Computed values

Formula; Space group; Case; Method; Remark; Result
AlRh; Pm3̄m, No. 221; freestanding 5.05-nm-thick (110)-oriented thin film, number of atomic layers: 24, T: 300 K, transport axis: [11̄0]; r²SCAN; not checked against measurements; "ballistic conductance per unit width G/W 24.1 G₀/nm; ballistic conductance per unit cross-sectional area 0.370 ×10¹⁵ S/m²; conductance per unit cross section relative to bulk in the ballistic limit 0.900; conductivity relative to bulk at the same constant relaxation time 0.781"
tetragonal P42/nmc ZrO₂ with Sr and Nb substituting 6.25% and 12.5% of the cations, respectively; -; stress-free, Zr₂₆Nb₄Sr₂O₆₄ SQS supercell, one configuration; r2SCAN+rVV10; the tetragonal cell is distorted, and is tetragonal only on average; "ECN of Nb 5.2; average first-shell bond length of Nb 1.964 Å; ECN of Zr 6.2; average first-shell bond length of Zr 2.136 Å; ECN of Sr 7.8; average first-shell bond length of Sr 2.442 Å"
polar orthorhombic HfO₂ doped with 3.12% Sr (cation-site basis) with both compensating (1.56%) and uncompensated (1.56%) vacancies on the O sites; -; fully relaxed at zero stress, one Hf₃₁SrO₆₂ special quasirandom structure, uniform switching path that exchanges the polar and spacer layers; r²SCAN; "the same calculation in r2SCAN+rVV10 missed its lab check; another path to the same state is lower; real films switch at far lower fields"; "intrinsic Ec from the steepest slope of the path (forward) 17.0 MV/cm; Ec,int from the path's maximum slope, backward direction 11.9 MV/cm"
As on Ga's site with added H near the interface of Al2O3 on As-terminated In0.5Ga0.5As(001); -; in the In₀.₅Ga₀.₅As, 2.3 Å away from interface 1 with Al₂O₃, top (001) face, arsenic termination; r²SCAN; "one site in one model; not checked against measurements"; "H binding energy at fixed charge state q = +1 (free-atom reference, positive = bound) 2.53 eV; H binding energy at fixed charge state q = 0 (free-atom reference, positive = bound) 1.90 eV; H binding energy at fixed charge state q = -1 (free-atom reference, positive = bound) 2.57 eV; Eb vs. free H atom (EF = EV of In₀.₅Ga₀.₅As, positive when bound) 2.53 eV; BE w.r.t. free H atom (positive = bound, midgap EF in In₀.₅Ga₀.₅As) 2.45 eV; hydrogen binding energy referenced to the isolated atom in the n-type limit (Fermi energy at the CBM of In₀.₅Ga₀.₅As, positive if favorable) 2.36 eV"
β-Ga₂O₃, clean (010) surface; -; ordered monolayer of the sulfonic acid C4H10O3S (R-SO3H → RSO3* + H*, R = butyl, H* on a surface anion); rev-vdW-DF2; this kind of calculation missed its lab check; optimal packing density among 1.46, 2.91 and 4.37 (lowest energy per molecule) 1.46 molecules/nm²
freestanding (1̄11)-oriented monoclinic ZrO₂ (P21/c) thin film with a thickness of 6 cation layers; -; with 2 H2O taken up on each face, doped with 1 Ge for Zr per 44 Å² cell, dopants in the outermost cation layer; PBEsol on r2SCAN+rVV10 geometries; the same calculation in r2SCAN+rVV10 missed its lab check; segregation energy of germanium relative to the middle of the film, negative if favourable -0.550 eV per Ge
amorphous indium-gallium oxide (1:2 In:Ga); -; In atom (bonded to 6 O at 2.10 to 2.38 Å), sample 8, generated by quenching, no defect introduced; HSE06 on r2SCAN geometries; "such values missed their lab check, which had only other elements; a learned potential made the glass"; ¹¹⁵In quadrupole coupling C_Q (eQV_zz/h) 297 MHz
aqueous-phase reaction between H₂O and AlCl₂(PH₂)(H₂O) forming PH₃ and AlCl₂(OH)(H₂O); -; 1 M in pure H2O, no dissociation, no explicit solvent waters; LC-ωPBE-D3(BJ)/SMD//B3LYP-D4; checked against only a few measurements; reaction Gibbs energy ΔrG at 25 °C -81.8 kJ/mol